{"formula": "Ni5Co4Mn3", "sg": "Amm2", "case": "neutral Mn on the Co site (MnCo) (next to 2 Co, 4 Mn and 6 Ni), 24-atom cell, from the pure elements", "xc": "r2SCAN meta-GGA", "remark": "doubtful", "formation energy E_f [eV]": -0.11}
{"formula": "SrAg2GaSn", "sg": "I4mm", "case": "neutral Ga-on-Ag antisite, 25-atom cell, from the pure elements", "xc": "BEEF-vdW", "remark": "doubtful: it includes the strain energy of another functional's geometry", "formation energy E_f [eV]": -0.31}
{"formula": "Co4Zr3Ge2Si2", "sg": "Immm", "case": "neutral Zr monovacancy (VZr) (12-fold site), 33-atom cell, from the pure elements", "xc": "HSE06 hybrid DFT", "remark": "doubtful: it includes the strain energy of another functional's geometry", "formation energy E_f [eV]": 5.08}
{"formula": "Rh2SrP2", "sg": "I4/mmm", "case": "neutral P self-interstitial (P_i), 25-atom cell, from the pure elements", "xc": "TPSS", "remark": "doubtful: it includes the strain energy of another functional's geometry", "formation energy E_f [eV]": 1.42}
{"formula": "HCuOF", "sg": "P21/c", "case": "neutral F monovacancy (VF), 32-atom cell, from the pure elements", "xc": "r2SCAN+D4", "formation energy E_f [eV]": 3.84}
{"formula": "ordered TiW0.5Mo0.5S4", "sg": "Imm2", "case": "neutral S monovacancy (VS) (site 1 of 4), 24-atom cell, from the pure elements", "xc": "HSE06+D3(BJ)", "remark": "doubtful: it includes the strain energy of another functional's geometry", "formation energy E_f [eV]": 4.21}
{"formula": "AgMo5", "sg": "C2/m", "case": "neutral Mo monovacancy (VMo) (site 2 of 3), 36-atom cell, Ag-rich", "xc": "r2SCAN+SOC", "remark": "doubtful: it includes the strain energy of another functional's geometry", "formation energy E_f [eV]": 3.07}
{"formula": "Ga4N2AsSb", "sg": "P-4m2", "case": "neutral Ga on the Sb site (GaSb), 32-atom cell, from the pure elements", "xc": "r2SCAN+SOC", "remark": "doubtful: it includes the strain energy of another functional's geometry", "formation energy E_f [eV]": -0.53}
{"formula": "Cd4SnS3Te2", "sg": "Cm", "case": "neutral Te vacancy (next to 3 Cd and 3 Sn), 30-atom cell, from the pure elements", "xc": "PET-OMat-S (machine-learned potential)", "formation energy E_f [eV]": 0.92}
{"formula": "Zr2Ti3NbN6", "sg": "Pm", "case": "neutral Zr-on-Ti antisite (site 2 of 3), 24-atom cell, from the pure elements", "xc": "PET-OMat-S (machine-learned potential)", "formation energy E_f [eV]": 0.03}
{"formula": "MgCdSSe", "sg": "Cm", "case": "neutral Se vacancy (next to 3 Cd and 1 Mg), 36-atom cell, from the pure elements", "xc": "LAK", "remark": "doubtful: it includes the strain energy of another functional's geometry", "formation energy E_f [eV]": 2.75}
{"formula": "RhEuSi3", "sg": "I4mm", "case": "neutral Eu monovacancy (VEu), 25-atom cell, from the pure elements", "xc": "HSE06 hybrid DFT", "remark": "doubtful: it includes the strain energy of another functional's geometry", "formation energy E_f [eV]": 4.09}
{"formula": "InAlScYN4", "sg": "P2/m", "case": "neutral Sc on the Al site (ScAl), 32-atom cell, from the pure elements", "xc": "MACE-MPA-0+D3(BJ) (machine-learned potential)", "formation energy E_f [eV]": -1.79}
{"formula": "LaIr6Sn4", "sg": "P-6m2", "case": "neutral Ar interstitial, 33-atom cell, from the pure elements", "xc": "r2SCAN meta-GGA", "formation energy E_f [eV]": 7.38}
{"formula": "Al3FeZr3Si2", "sg": "P31m", "case": "neutral Fe on the Si site (FeSi), 27-atom cell, from the pure elements", "xc": "DFT (PBEsol)", "formation energy E_f [eV]": 0.76}
{"formula": "ordered ZnS0.125Te0.875", "sg": "R3m", "case": "neutral Te monovacancy (VTe) (site 6 of 7), 48-atom cell, from the pure elements", "xc": "r2SCAN+D3(BJ)-ATM", "remark": "doubtful: it includes the strain energy of another functional's geometry", "formation energy E_f [eV]": 3.53}